First-principles data

At the r2SCAN level, a Sb_Si substitutional defect at the Σ5 (210)[001] symmetric tilt GB in NiSi2 (fluorite) (segregation site: most open Si, boundary area per solute atom = 1.30 nm²) (remark: not checked against measurements) shows a segregation energy from a substitutional site in bulk NiSi2 (negative if bound) of -1.00 eV. At the RPBE level, Ni substituting for Si at the metastable form of the coincidence interface of Si-terminated NiSi2(111) with O-terminated α-quartz SiO2(0001) (1 antisite/0.88 nm², 7:4 surface-cell match, twist angle 19.1°, strain in SiO2 of 2.4% and 2.4%) (remark: not checked against measurements; an idealized interface, with no sites tried inside the SiO2; the partner has distorted; the clean interface may be only metastable) shows a segregation energy from a substitutional site in bulk NiSi2 (negative if bound) (most stable site) of 0.67 eV.